DFT results

P42/nmc tetragonal ZrO2 containing 12.5% tin on the metal sites, relaxed lattice parameters and positions (zero stress), one Zr28Sn4O64 SQS, no configurational averaging
functional: r²SCAN+rVV10
volume per cation site: 33.97 Å³